Calculated properties

compound; space group; functional; formation energy [eV atom⁻¹]
K4H2ClBr; P2/m, No. 10; DFT (r2SCAN); -1.20